DFT results

rhombohedral CoFe4Al3O12 in R3, rhombohedral by r2SCAN+U → magnetic moment per atom 0.00 μ_B/atom
Ni3In4Ga3 in Im-3m by r²SCAN → magnetic moment per atom 0.00 μ_B/atom
orthorhombic La4Pt3As2Te2 in Imm2, orthorhombic by GGA-PBE → magnetic moment per atom 0.00 μ_B/atom
rhombohedral Sr2Ag3Bi3S8 in R-3m, rhombohedral by r²SCAN → magnetic moment per atom 0.00 μ_B/atom
CdAu(CN)3 in P21/m by r²SCAN → magnetic moment per atom 0.00 μ_B/atom
cubic Ca2ZnGe in Fm-3m, cubic by r²SCAN → magnetic moment per atom 0.00 μ_B/atom
orthorhombic LiMnPO4 in Cmcm, orthorhombic by GGA-PBE → magnetic moment per atom 0.00 μ_B/atom
tetragonal CaAu2ZnSi in P4/nmm, tetragonal by r²SCAN → magnetic moment per atom 0.00 μ_B/atom
rhombohedral Sm2Ni3Zn in R-3m, rhombohedral by GGA-PBE (remark: 4f moments left out) → magnetic moment per atom 0.00 μ_B/atom
rhombohedral BeAl2O4 in R3m, rhombohedral by PBE0 → magnetic moment per atom 0.00 μ_B/atom
monoclinic Li4NiFe3O8 in Cm, monoclinic by r²SCAN → magnetic moment per atom 0.00 μ_B/atom
monoclinic CaFeO(AsO4) in C2/c, monoclinic by r2SCAN+rVV10 → magnetic moment per atom 0.00 μ_B/atom